First-principles data

C40 tantalum disilicide (space group P6422) by PBEsol => average DOS within approximately ±0.2 eV of the Fermi level 0.367 states/eV per atom